Calculated properties

CuNd2O4 (space group I4/mmm, tetragonal), ε_[001] = -1.5%, uniaxial / MACE-MPA-0 (machine-learned potential) / energy relative to the unstrained cell 1.902 meV/atom / uniaxial stress, positive in tension -2.934 GPa